We ran r2SCAN on orthorhombic intermetallic Sr2NiRhSn4 (Amm2) and found that its position of the reflectivity dip is 590 nm and its reflectance at the dip minimum is 40 %.

When In3Sn2 (Immm) is calculated with r2SCAN, the position of the reflectivity dip is 580 nm and the reflectance at the dip minimum is 83 %.

We ran r2SCAN on Y5Sc4Rh4 (I4/m) and found that its position of the reflectivity dip is 570 nm and its reflectance at the dip minimum is 45 %.

When cubic intermetallic ZrRhPtIn (F-43m) is calculated with r2SCAN, the position of the reflectivity dip is 720 nm and the reflectance at the dip minimum is 33 %.

When trigonal CaYCu2Si2 (calcium yttrium copper silicide) (P-3m1) is calculated with r2SCAN, the position of the reflectivity dip is 400 nm and the reflectance at the dip minimum is 21 %.

We ran r2SCAN on orthorhombic intermetallic V5Zn (Cmmm) and found that its position of the reflectivity dip is 430 nm and its reflectance at the dip minimum is 49 %.

When tetragonal Sr2MgPd4Ge3 (strontium magnesium palladium germanide) (P-4m2) is calculated with r2SCAN, the position of the reflectivity dip is 410 nm and the reflectance at the dip minimum is 34 %.

When orthorhombic intermetallic La5RuSn2 (Pbam) is calculated with r2SCAN, the position of the reflectivity dip is 570 nm and the reflectance at the dip minimum is 48 %.

When BaPdP2 (Cmcm) is calculated with r2SCAN, the position of the reflectivity dip is 400 nm and the reflectance at the dip minimum is 31 %.

We ran r2SCAN on monoclinic RhGeSb (P21/c) and found that its position of the reflectivity dip is 660 nm and its reflectance at the dip minimum is 41 %.

When Au2Bi (Fd-3m) is calculated with r2SCAN, the position of the reflectivity dip is 580 nm and the reflectance at the dip minimum is 51 %.

We ran r2SCAN on tetragonal intermetallic Sc3Pd4Ga (P4/mmm) and found that its position of the reflectivity dip is 460 nm and its reflectance at the dip minimum is 31 %.

When orthorhombic YMgB14 (yttrium magnesium boride) (Imma) is calculated with r2SCAN, the position of the reflectivity dip is 610 nm and the reflectance at the dip minimum is 22 %.

When orthorhombic intermetallic Li4PdCd (Cmcm) is calculated with r2SCAN, the position of the reflectivity dip is 450 nm and the reflectance at the dip minimum is 58 %.

When trigonal intermetallic YAgAu2Ga2 (P-3m1) is calculated with r2SCAN, the position of the reflectivity dip is 400 nm and the reflectance at the dip minimum is 42 %.

When Y2Zn3Si (Pmm2) is calculated with r2SCAN, the position of the reflectivity dip is 420 nm and the reflectance at the dip minimum is 31 %.

We ran r2SCAN on cubic intermetallic Sr2Ca6IrPt (Fm-3m) and found that its position of the reflectivity dip is 530 nm and its reflectance at the dip minimum is 46 %.

When tetragonal CaRh2GaSi (calcium rhodium gallium silicide) (I4mm) is calculated with r2SCAN, the position of the reflectivity dip is 470 nm and the reflectance at the dip minimum is 46 %.

When trigonal Y3SbAs2 (P-3m1) is calculated with r2SCAN+rVV10, the position of the reflectivity dip is 720 nm and the reflectance at the dip minimum is 35 %.

We ran r2SCAN on tetragonal intermetallic MoCrAl (I4mm) and found that its position of the reflectivity dip is 440 nm and its reflectance at the dip minimum is 51 %.

We ran r2SCAN on orthorhombic intermetallic MoRh2Al8 (Immm) and found that its position of the reflectivity dip is 580 nm and its reflectance at the dip minimum is 43 %.

When La8O5N3 (R-3m) is calculated with r2SCAN, the position of the reflectivity dip is 490 nm and the reflectance at the dip minimum is 2 %.

When hexagonal SrInGe (strontium indium germanide) (P63/mmc) is calculated with r2SCAN, the position of the reflectivity dip is 430 nm and the reflectance at the dip minimum is 45 %.

We ran r2SCAN on La2MgAl3 (R-3m) and found that its position of the reflectivity dip is 660 nm and its reflectance at the dip minimum is 59 %.